Calculations on a Nb5Si3(110) [I4/mcm] contact to ZrO2(100) [P42/nmc], coincidence cell 2 with r2SCAN+rVV10 with HSE06 band edges (remark: this method failed a lab check: a barrier's change between two metals on one substrate) yield an electron barrier of 1.46 eV and a hole barrier of 4.23 eV. Calculations on a Be(0001) [P63/mmc] contact to BaZrO3(100) [Pm-3m], coincidence cell 4 with r2SCAN+rVV10 with HSE06 band edges (remark: this method failed a lab check: a barrier's change between two metals on one substrate) yield an electron barrier of 2.34 eV and a hole barrier of 2.33 eV. Calculations on a NbN(10-10) [P-6m2] contact to KNbO3(010) [Amm2], coincidence cell 3 with r2SCAN+rVV10 with HSE06 band edges (remark: this method failed a lab check: a barrier's change between two metals on one substrate) yield an electron barrier of -0.167 eV and a hole barrier of 3.46 eV. With r2SCAN+rVV10 with HSE06 band edges, we obtain for Pmmn Cu3Sn(001) on F-43m ZnSe(100) (remark: this method failed a lab check: a barrier's change between two metals on one substrate) an electron barrier of 1.30 eV and a hole barrier of 1.04 eV. Calculations on a Hf5Ge3(10-10) [P63/mcm] contact to SnO(001) [P4/nmm] with r2SCAN+rVV10 with HSE06 band edges (remark: this method failed a lab check: a barrier's change between two metals on one substrate) yield an electron barrier of -0.161 eV and a hole barrier of 0.403 eV. With r2SCAN+rVV10 with HSE06 band edges, we obtain for an Al(110) [Fm-3m] contact to Cu3NbS4(110) [P-43m], coincidence cell 3 (remark: this method failed a lab check: a barrier's change between two metals on one substrate) an electron barrier of 0.977 eV and a hole barrier of 1.60 eV. With r2SCAN+rVV10 with HSE06 band edges, we obtain for a HfIr3(111) [Pm-3m] contact to BeSiN2(100) [Pna21] (remark: this method failed a lab check: a barrier's change between two metals on one substrate) an electron barrier of 3.77 eV and a hole barrier of 2.73 eV. Calculations on a TaRu(101) [P4/mmm] contact to SrS2(001) [I4/mcm] with r2SCAN+rVV10 with HSE06 band edges (remark: this method failed a lab check: a barrier's change between two metals on one substrate) yield an electron barrier of 1.09 eV and a hole barrier of 1.29 eV. With r2SCAN+rVV10 with HSE06 band edges, we obtain for a V3B2(100) [P4/mbm] contact to SrGa4O7(100) [C2/c] (remark: this method failed a lab check: a barrier's change between two metals on one substrate) an electron barrier of 0.927 eV and a hole barrier of 3.45 eV. With r2SCAN+rVV10 with HSE06 band edges, we obtain for a ThTe(110) [Pm-3m] contact to AlP(110) [F-43m] (remark: this method failed a lab check: a barrier's change between two metals on one substrate) an electron barrier of 0.131 eV and a hole barrier of 2.13 eV. With r2SCAN+rVV10 with HSE06 band edges, we obtain for monolayer TiS3 on a NiAl(110) electrode (remark: this method failed a lab check: a barrier's change between two contacts, against spectra) an electron barrier of 0.131 eV and a hole barrier of 0.985 eV. With r2SCAN+rVV10 with HSE06 band edges, we obtain for the Sn(100)–LaOBr(001) interface an electron barrier of 1.47 eV. With r2SCAN+rVV10 with HSE06 band edges, we obtain for a Ru(10-11) [P63/mmc] contact to Ga2O3(01-12) [R-3c] (remark: this method failed a lab check: a barrier's change between two metals on one substrate) an electron barrier of 1.57 eV and a hole barrier of 3.07 eV. With r2SCAN+rVV10 with HSE06 band edges, we obtain for P6/mmm ThNi2(0001) on F-43m BeTe(111)B, fit 2 (remark: this method failed a lab check: a barrier's change between two metals on one substrate) an electron barrier of 1.97 eV and a hole barrier of 0.418 eV. With r2SCAN+rVV10 with HSE06 band edges, we obtain for a PtTe(0001) [R-3m] contact to SrS2(112) [I4/mcm] (remark: this method failed a lab check: a barrier's change between two metals on one substrate) an electron barrier of 2.05 eV and a hole barrier of 0.327 eV. With r2SCAN+rVV10 with HSE06 band edges, we obtain for a PrCd(110) [Pm-3m] contact to SiC2N4(110) [Pn-3m], coincidence cell 2 (remark: this method failed a lab check: a barrier's change between two metals on one substrate; 4f levels left out) an electron barrier of 2.34 eV and a hole barrier of 3.23 eV. Calculations on a TiSi2(111) [Fddd] contact to BaO(100) [Fm-3m] with r2SCAN+rVV10 with HSE06 band edges (remark: this method failed a lab check: a barrier's change between two metals on one substrate) yield an electron barrier of 0.448 eV and a hole barrier of 2.78 eV. With r2SCAN with HSE06 band edges, we obtain for the TaN/CdS(0001) metal-semiconductor junction (remark: this method failed a lab check: a barrier's change between two contacts on one III–V crystal; this method failed a lab check: a barrier's change between two nitrides or other such compounds on Si or Ge) an electron barrier of 0.0861 eV and a hole barrier of 2.08 eV. Calculations on the Ag/In2AsP(001) metal-semiconductor junction with r2SCAN with HSE06 band edges (remark: this method failed a lab check: a barrier's change between two contacts on one III–V crystal; this method failed a lab check: a barrier's change between two nitrides or other such compounds on Si or Ge) yield an electron barrier of -0.0267 eV and a hole barrier of 0.777 eV. With r2SCAN+rVV10 with HSE06 band edges, we obtain for a Nb(100) [Im-3m] contact to ZnGa2S4(100) [I-4] (remark: this method failed a lab check: a barrier's change between two metals on one substrate) an electron barrier of 1.62 eV and a hole barrier of 1.96 eV. With r2SCAN+rVV10 with HSE06 band edges, we obtain for monolayer MoSe2 on a Ru(0001) electrode (remark: this method failed a lab check: a barrier's change between two contacts, against spectra) an electron barrier of 0.816 eV and a hole barrier of 0.989 eV. Calculations on a Mo(111) [Im-3m] contact to Ge2Sb2Te5(0001) [P-3m1] with r2SCAN+rVV10 with HSE06 band edges (remark: this method failed a lab check: a barrier's change between two metals on one substrate) yield an electron barrier of -0.219 eV and a hole barrier of 0.552 eV. Calculations on Pnma NiSi(011) on P21/c Ba3P14(010) with r2SCAN+rVV10 with HSE06 band edges (remark: this method failed a lab check: a barrier's change between two metals on one substrate) yield an electron barrier of 0.510 eV and a hole barrier of 1.92 eV. With r2SCAN+rVV10 with HSE06 band edges, we obtain for a Pt(100) [Fm-3m] contact to CaGa4O7(110) [C2/c], coincidence cell 2 (remark: this method failed a lab check: a barrier's change between two metals on one substrate) an electron barrier of 1.73 eV and a hole barrier of 2.76 eV.